First-principles data

amorphous SiO2 film surface with an areal OH density of 4.1/nm², (2,4-dimethylpentadienyl)(ethylcyclopentadienyl)ruthenium adsorbed on a full inhibitor layer of bis(dimethylamino)dimethylsilane (bound by SiMe2(NMe2)2 + H* → SiC4H12N* + C2H7N; 2.1 per nm²), A = 1.45 nm² per cell by transition-state theory on optB88-vdW//r²SCAN+rVV10 (remark: not checked against measurements; one patch of a glass that a learned potential made; the slab has a lower form; with estimated vibrations) → kB T² d ln k_des/dT for molecular desorption at 250 °C 1.00 eV, lg(k_des/s⁻¹), molecular desorption, T = 150 °C 7.0, lg(k_des/s⁻¹), molecular desorption, T = 250 °C 9.3, lg(k_des/s⁻¹), molecular desorption, T = 350 °C 10.8
a-Si3N4 with an areal density of 4.3 per nm² for NH2 and 4.3 per nm² for NH, RuO4 adsorbed on a full inhibitor layer of pivalic acid (bound by tBuCOOH + NH2* → C5H9O2* + NH3; 3.4 per nm²), less one molecule per cell,, A = 1.16 nm² per cell by transition-state theory on r²SCAN+rVV10 (remark: not checked against measurements; one patch of a glass that a learned potential made; the slab has a lower form; with estimated vibrations) → kB T² d ln k_des/dT for molecular desorption at 250 °C 0.64 eV, log10 A (s⁻¹), molecular desorption, 250 °C 15.4, lg(k_des/s⁻¹), molecular desorption, T = 150 °C 7.8, lg(k_des/s⁻¹), molecular desorption, T = 250 °C 9.3, lg(k_des/s⁻¹), molecular desorption, T = 350 °C 10.2
bare W(110), (cyclopentadienyl)tris(dimethylamido)hafnium adsorbed on a full inhibitor layer of trichloro(propyl)silane (bound by Si(nPr)Cl3 → SiC3H7* + 3 Cl*; 1.3 per nm²), less one molecule per cell,, 1.48 nm² cell by transition-state theory on r²SCAN+rVV10 (remark: not checked against measurements; the inhibitors move aside, over an unknown barrier; with estimated vibrations) → kB T² d ln k_des/dT for molecular desorption at 250 °C 3.33 eV, log10 A (s⁻¹), molecular desorption, 250 °C 24.0, lg(k_des/s⁻¹), molecular desorption, T = 150 °C -15.7, lg(k_des/s⁻¹), molecular desorption, T = 250 °C -8.1, lg(k_des/s⁻¹), molecular desorption, T = 350 °C -3.0
amorphous HfO2 film surface with an areal OH density of 6.7/nm², tetrakis(dimethylamido)titanium adsorbed, A = 1.19 nm² per cell by transition-state theory on optB88-vdW//r²SCAN+rVV10 (remark: not checked against measurements; includes a rearrangement of the surface; one patch of a glass that a learned potential made) → kB T² d ln k_des/dT for molecular desorption at 250 °C 1.58 eV, lg(k_des/s⁻¹), molecular desorption, T = 150 °C 3.7, lg(k_des/s⁻¹), molecular desorption, T = 250 °C 7.3, lg(k_des/s⁻¹), molecular desorption, T = 350 °C 9.7, lg(k_des/s⁻¹), molecular desorption, T = 450 °C 11.5
bare (0001) face of ruthenium, tetrakis(ethylmethylamido)hafnium adsorbed on a full inhibitor layer of acetylacetone (enol) (bound by Hacac → C5H7O2* + ½ H2; 2.5 per nm²), A = 1.57 nm² per cell by transition-state theory on rev-vdW-DF2//r²SCAN+rVV10 (remark: not checked against measurements; with estimated vibrations) → kB T² d ln k_des/dT for molecular desorption at 250 °C 0.88 eV, lg(k_des/s⁻¹), molecular desorption, T = 150 °C 9.9, lg(k_des/s⁻¹), molecular desorption, T = 250 °C 12.0